Calculated properties

HSE06 predicts that C-site P in Ta2GaC MAX phase in P63/mmc (1 in 8) (remark: doubtful) has an energy of substitution of 2.4 eV.
HSE06 predicts that CaC2 in P42/mnm has an a-axis lattice constant of 4.408 Å, a unit cell dimension c of 5.349 Å, a mass density of 2.048 g/cm³, a nearest-neighbor distance averaged over all atoms of 1.663 Å and an average distance d_avg from Ca to the 2 nearest atoms of 2.493 Å. As measured, CaC2 (tetragonal, I4/mmm) has a density of 2.21 g/cm³.
HSE06 gives Fe8Co4SiGe3 in P-43m a net magnetization of 1.7 μ_B/atom.
r2SCAN predicts that Bi-site In (5-fold site) in BaAg2Bi2 in Cmme (1 in 12) (remark: doubtful) has a D(E) averaged from about 0.4 eV below to about 0.4 eV above E_F of 0.322 states/eV per atom.
PET-OMat-S (machine-learned potential) gives Hf2Zr4CoIn2 in Amm2 a formation energy of -0.2 eV per atom.
PBEsol predicts that Cr8BC3 in P422 has a V/N of 9 A^3/atom.
PET-OMAD-S (machine-learned potential) gives the HgSnBi2(110) surface in Fm-3m (5.4 Å film) a γ_surf of 0.3 J/m².
HSE06+D3 gives a sheet of InSbSe in Pm (4 layers) (remark: doubtful) an ionization potential of 4.2 eV.
r2SCAN predicts that the MgAg2TeSe4(110) surface in Imma (11.1 Å film) (remark: doubtful: it includes the strain energy of another functional's geometry) has a γ_surf of 0.3 J/m².
SevenNet-0 (machine-learned potential) gives the LaNi9In2(100) surface in P4/mbm (8.2 Å film) a γ_surf of 1.5 J/m².
optB88-vdW gives As-site vanadium in Cu3AsS4 in P-43m (1 in 4) (remark: doubtful: it includes the strain energy of another functional's geometry) an energy of substitution of -2.5 eV.
LDA gives Sb substituting for S (site 2 of 3) in Ta3MoS6Se2 in Imm2 (1 in 12) a D(E) averaged from about 0.4 eV below to about 0.4 eV above E_F of 0.569 states/eV per atom.
HSE06 gives PbSe2 in I4/mcm a calculated widest DOS gap near the Fermi level E_F of 0.266 eV and a calculated HOMO-LUMO gap of 0.266 eV.
EAM (force field) gives MgPd3Au3 in P63/m a lowest zone-center optical phonon frequency (negative if imaginary) of 59.61 cm-1.
r2SCAN predicts that U3FePt2Ga3 in P-6 (remark: doubtful) has a net magnetization of 0.6 μ_B/atom.
HSE06 gives Hf2ZrNiPd3As4 in Cm a formation energy of -0.9 eV per atom.
PBEsol gives the CoPd5(100) surface in Cmmm (5.7 Å film) a γ_surf of 2.0 J/m².
HSE06 predicts that MgYAu2Zn2 in P-3m1 (remark: doubtful: it includes the strain energy of another functional's geometry) has a formation energy of -0.6 eV per atom.
HSE06 gives a neutral Bi-on-Al antisite defect (site 2 of 2) in LaBiAl2O6 in R3 (40-atom cell) an average outward movement of the atoms coordinating the defect site of 0.249 Å and a maximum host-atom displacement of 0.466 Å.
r2SCAN gives KRbCa2As2 in P4mm an electron effective mass of 0.26 m₀.
PBEsol predicts that the MgY3Ir3Zn2(010) surface in Amm2 (12.2 Å film) has a calculated E_g of 0.0 eV.
HSE06 predicts that neutral interstitial O in Na2Al2SSe3 in C2 (48-atom cell, from the pure elements) (remark: doubtful: it includes the strain energy of another functional's geometry) has a ΔE_f of -1.2 eV.
vdW-DF2 predicts that ZrSe5 in Cmcm has a V/N of 30 A^3/atom.
r2SCAN predicts that a neutral vacant Cu site (site 3 of 4) in Cu9Zn2Ge in P4/mmm (48-atom cell, from the pure elements) has a ΔE_f of 1.1 eV.
HSE06 gives the Zn2Ga2Al3(100) surface in C2/m (17.1 Å film) a WF of 4.3 eV.
r2SCAN gives a neutral vacant Au site in Ba2AuSi in R3m (28-atom cell, from the pure elements) a ΔE_f of 1.8 eV.
PET-OMat-S (machine-learned potential) predicts that Ni18Al4GaSi in I4/mmm has a polycrystalline shear wave velocity of 3.282 km s⁻¹ and a Debye temperature from elastic wave velocities of 488.7 K.
PET-MAD-S 1.6 (machine-learned potential) gives the TiRhZn(11-20) surface in P-3m1 (4.3 Å film) a γ_surf of 1.7 J/m².
MS-PBEl predicts that In substituting for Si in Mo4C3Si in Pmm2 (1 in 4) has a D(E) averaged from about 0.4 eV below to about 0.4 eV above E_F of 0.394 states/eV per atom.
LDA (VWN) gives Cr3Si-type V3Ge a D(E) averaged from about 0.4 eV below to about 0.4 eV above E_F of 1.316 states/eV per atom.
N12 gives Nb-site Co in NbTe4 in C2/c (1 in 6) (remark: doubtful: the moment doesn't fit the electron count, so bands are partly filled on this k-mesh) a net spin magnetization integrated over the cell of 2.741 Bohr magnetons and a maximum local spin moment of 1.624 Bohr magnetons.
HSE06 gives a neutral La-on-Al antisite in LaZnAl2Si in I4mm (25-atom cell, from the pure elements) (remark: doubtful: it includes the strain energy of another functional's geometry) a ΔE_f of 1.8 eV.